Calculated properties

compound	case	functional	remark	per-cell infrared absorption intensity for light polarized normal to the surface [km/mol]
a-SiO<sub>2</sub> (4.1 OH/nm²)	band of the O-H stretch of hydrogen-bonded OH bonded to Si (one mode per cell) at the reacting site after the step O-H* + (O)2MoCl3* → (O)3MoCl2* + HCl (earlier: MoCl5 binds at O-H and loses Cl as HCl, then the grafted group loses Cl as HCl to another O-H), 1.5 nm² cell	r2SCAN+rVV10	not checked against measurements; one small patch, and a learned potential made the glass; the product may have lower forms	8.5
β-Si<sub>3</sub>N<sub>4</sub>(0001) with 6.0 NH<sub>2</sub>/nm² and 6.0 NH/nm²	band of the antisymmetric N-H stretch of weakly hydrogen-bonded NH2 bonded to Hf and Si (the lower in wavenumber of 2 such; one mode per cell) at the reacting site after the step N-H* + N-HfCl3* → (N)2HfCl2* + HCl (earlier: HfCl4 binds at N-H and loses Cl as HCl), 1.5 nm² cell	rev-vdW-DF2	not checked against measurements; the product may have lower forms	6.3
a-InGaZnO<sub>4</sub> (6.9 OH/nm²)	band of the Ga-O stretch of O bonded to Ga and Si (one mode per cell) at the reacting site before the step O-SiH2(NHtBu)* + H2O → O-SiH2(OH)* + tBuNH2 (earlier: SiH2(NHtBu)2 binds at O-H and loses NHtBu as tBuNH2), 1.2 nm² cell	rev-vdW-DF2	not checked against measurements; one small patch, and a learned potential made the glass	1.6
Si(001)-(2×1) surface terminated with hydrogen except at the reaction site	band of the antisymmetric Si-H stretch of SiH3 bonded to Si (2 modes per cell) at the reacting site after the step SiH3Cl(g) → SiH3* + Cl* (at the two atoms of one dimer (bare Si and bare Si)), 2.4 nm² cell	PBEsol	not checked against measurements; the product may have lower forms	8.3